First-principles data

r²SCAN+U+rVV10 predicts that monoclinic Mn$_2$PdO$_6$ (C2/m) has an elastic constant C$_{44}$ of 73.3 GPa, an elastic constant C$_{55}$ of 86.7 GPa, an elastic constant C$_{66}$ of 76.7 GPa, an elastic constant C$_{15}$ of 71.5 GPa, an elastic constant C$_{25}$ of 25.9 GPa and an elastic constant C$_{35}$ of 80.0 GPa.
DFT-r2SCAN gives hexagonal GdV$_6$Sn$_6$ (P6/mmm) a N(E$_F$) with SOC of 0.44 per eV per atom.